Simulation summary

Calculations on the reaction Zr(CH3CH(CH2)CH3)F3* + H* → ZrF3* + CH3CH(CH3)CH3* on Al-terminated D023-ZrAl3(110) with harmonic transition-state theory on r2SCAN+rVV10//rev-vdW-DF2 (remark: the same calculation in rev-vdW-DF2 missed its lab check on barriers) yield a 200 °C forward rate constant per site at unit coverages, log10(k/s⁻¹) of -1.3, a 300 °C forward rate constant per site at unit coverages, log10(k/s⁻¹) of 1.5, a 400 °C forward rate constant per site at unit coverages, log10(k/s⁻¹) of 3.4 and a 300 °C reverse rate constant per site at unit coverages, log10(k/s⁻¹) of 4.2. Calculations on the surface reaction CHC(O)CHCO(ads) + O(ads) → CC(O)CHCO(ads) + OH(ads) on Rh(100) with harmonic transition-state theory on optB88-vdW//rev-vdW-DF2 (remark: the same calculation in rev-vdW-DF2 missed its lab check on barriers) yield a 200 °C forward rate constant per site at unit coverages, log10(k/s⁻¹) of 2.9, a 300 °C forward rate constant per site at unit coverages, log10(k/s⁻¹) of 4.6, a 400 °C forward rate constant per site at unit coverages, log10(k/s⁻¹) of 5.8 and a 300 °C reverse rate constant per site at unit coverages, log10(k/s⁻¹) of 4.4. With harmonic transition-state theory on r2SCAN+rVV10//rev-vdW-DF2, we obtain for the decomposition of IrCl(CO)₃* to Ir(CO)₃* + Cl* over Al/Ir-terminated IrAl(110) in the presence of preadsorbed atomic hydrogen (7.8 atoms/nm²) (supercell area of 1.02 nm²) (remark: the same calculation in rev-vdW-DF2 missed its lab check on clean surfaces' barriers; a bond is so stretched that an adsorbate may be little more than its pieces; an adsorbed state may be short-lived; may be too fast, as any rise to the separated fragments isn't counted) a log10 of the forward rate coefficient in s⁻¹ at 200 °C of 9.6, a log10 of the forward rate coefficient in s⁻¹ at 300 °C of 10.1 and a log10 of the forward rate coefficient in s⁻¹ at 400 °C of 10.5. Calculations on the reaction Al(CH3)2Cl* → Al(CH3)Cl* + CH3* on Al/Cu-terminated θ-CuAl2(101) with harmonic transition-state theory on optB88-vdW//rev-vdW-DF2 (remark: the same calculation in rev-vdW-DF2 missed its lab check on barriers) yield a log10 of the forward rate coefficient in s⁻¹ at 200 °C of 7.7, a log10 of the forward rate coefficient in s⁻¹ at 300 °C of 8.5, a log10 of the forward rate coefficient in s⁻¹ at 400 °C of 9.1, a 300 °C reverse rate constant per site at unit coverages, log10(k/s⁻¹) of 8.9 and a log10 of the reaction probability per gas-surface collision at 300 °C of 0.0.